DFT results

CaLa2Se4 (P2/m), Bi substituting for Ca, 1 in 4
functional: DFT-r2SCAN
lattice parameter a: 7.179 Å
b lattice parameter: 4.385 Å
length of lattice vector c: 7.477 Å
mean dopant-site bond length (CN = 6): 3.034 Å
per-atom volume change ΔV/V0: -0.488 %

Gd12AsO17 (P31m)
functional: DFT-PBEsol
max. atomic spin moment ms: 6.879 Bohr magnetons

Mo3Co2PtAl2 (Pm), Al_Pt[0] center, 32-atom cell
functional: optB88-vdW
DOS within ~0.4 eV of EF: 0.940 states/eV per atom
total magnetic moment per cell: 0.009 Bohr magnetons
max. atomic spin moment ms: 0.006 Bohr magnetons

NiPdSi (P-62m)
functional: DFT-r2SCAN
bulk modulus B0: 191 GPa